Simulation summary

- HfSTe (F-43m, cubic): PET-OMat-S (machine-learned potential) atomic volume 28.2 Å^3/atom
- AlIr2Ca2 (Immm, orthorhombic), uniaxial strain ε = +1.5% along [001]: MACE-MPA-0 (machine-learned potential) atomic volume 20.9 Å^3/atom
- Cd2Zn6S5Te3 (P3m1): Stillinger-Weber (force field) atomic volume 24.2 Å^3/atom
- AlLaGeN2O2 (P3m1, trigonal): MACE-MPA-0 (machine-learned potential) atomic volume 14.9 Å^3/atom
- ordered InAs0.5P0.5 (Pmc2_1, orthorhombic): GFN1-xTB (tight binding) atomic volume 27.2 Å^3/atom
- SnMn8 (I4/mmm, tetragonal), uniaxial strain ε = -1% along [001]: HSE06 atomic volume 11.3 Å^3/atom
- Pd2Fe5Cr (I4/mmm, tetragonal): rVV10 (remark: doubtful) atomic volume 12.7 Å^3/atom
- PbGe3 (P-4m2, tetragonal), (110)-plane biaxial strain: +0.5%: WC atomic volume 27.1 Å^3/atom
- Mn2HfTeO8 (Cmmm): PBEsol atomic volume 11.1 Å^3/atom
- BiSbP2Te6 (Cm, monoclinic), (100)-plane biaxial strain: -4.5%: vdW-DF3-opt1 atomic volume 28.5 Å^3/atom
- FeMn3Pd3 (P1): PBEsol atomic volume 13.2 Å^3/atom
- AlNiRhMn (Pmmm, orthorhombic): LDA atomic volume 12.2 Å^3/atom
- PdHf (P4/nmm, tetragonal): SCAN atomic volume 17.7 Å^3/atom
- Mg3Cd3S2Te4 (Pm, monoclinic): r²SCAN atomic volume 30.7 Å^3/atom
- Be2SrNa2F8 (R-3m, rhombohedral): r²SCAN atomic volume 11.3 Å^3/atom
- Sn2SrSe3 (Immm, orthorhombic), uniaxial strain ε = +1.2% along [010]: PET-OMAD-S (machine-learned potential) atomic volume 28.0 Å^3/atom